First-principles data

With PBEsol, we obtain for a (111)-oriented film of La$_6$CSb$_2$ (thickness t ≈ 12 Å (ordered-cell indices), Gd substitution at the outermost La sites) a density of states within about 0.2 eV of the Fermi energy of 1.367 states/eV per atom, a spin polarization P close to the Fermi level of -19.03 % and a largest on-site spin moment of 6.857 μ_B.

Calculations on Pt2GeSn (Pmmn) with r2SCAN yield a unit cell dimension a of 3.984 Å, a unit cell dimension b of 5.430 Å, a c of 6.899 Å, a density of 12.94 g/cm^3, a nearest-neighbor distance averaged over all atoms of 2.606 Å and a separation of the closest pair of atoms of 2.559 Å.

With r2SCAN+SOC, we obtain for a Pt atom occupying a Co lattice site in VIrCo (P6$_3$/mmc, hexagonal) (1 out of 12) a density of states within about 0.4 eV of the Fermi energy of 0.717 states/eV per atom.

With HSEsol, we obtain for the (100) face of Hf$_2$ZrNbN$_4$ (I$\bar{4}$m2, tetragonal) (11.2 Å thick layer) a density of states within about 0.2 eV of the Fermi energy of 0.288 states/eV per atom.

With v2-sregTM, we obtain for Mg$_2$PdAl (P6$_3$/mmc, hexagonal) a calculated band gap E$_g$ of 0.00 eV.

With HSE06, we obtain for the (110) face of Heusler TaNi$_2$Ga (10.4 Å thick layer) (remark: doubtful: it includes the strain energy of another functional's geometry) a surface energy of 2.17 J m-2.

With r2SCAN, we obtain for an As atom occupying a Nb lattice site in Nb$_3$S$_4$ (P6$_3$/m, hexagonal) (1 out of 12) a substitution energy E$_{sub}$ of 4.05 eV.

Calculations on a neutral Sn vacancy defect (4-fold site) in Ba$_2$ScPd$_4$Sn$_3$ (P$\bar{4}$m2, tetragonal) (30 atoms per supercell) with HSE06 yield a density of states within about 0.4 eV of the Fermi energy of 0.507 states/eV per atom.

With PBEsol, we obtain for the (11-20) surface of NiBiTe (P3m1) (8.0 Å film) a surface energy of 0.76 J m-2.

With HSE06, we obtain for the (010) face of SnZnO$_2$ (Pm, monoclinic) (5.1 Å thick layer) a calculated band gap E$_g$ of 2.22 eV.

With BEEF-vdW, we obtain for the (10$\bar{1}$0) face of Sc$_2$AuAl$_3$ (P6$_3$/mmc, hexagonal) (13.9 Å thick layer) a workfunction of 3.81 eV.

Calculations on Co$_3$Cu (P$\bar{6}$m2, hexagonal) with PBEsol yield a bulk modulus B$_0$ of 219 GPa.

With r2SCAN+SOC, we obtain for a Ta atom occupying a Sn lattice site in pyrite-type SnO$_2$ (1 out of 8) a substitution energy E$_{sub}$ of -2.81 eV.

With PBEsol+DMFT, we obtain for arsenopyrite-type RhP$_2$ (P2$_1$/c, monoclinic) a largest screened d-shell local moment in the paramagnetic phase of 0.000 μ_B and a maximum short-time (τ = 0) d-shell moment of 1.199 μ_B.

With MACE-MPA-0 (machine-learned potential), we obtain for a neutral Y vacancy defect in Y$_6$ZrO$_{12}$ (R$\bar{3}$, rhombohedral) (38-atom cell, μ$_i$ = μ$_i$(pure element)) an energy of formation of 10.68 eV.

Calculations on TiHfTaSe$_6$ (P3m1, trigonal) with r2SCAN-L yield a density of states within about 0.4 eV of the Fermi energy of 0.344 states/eV per atom.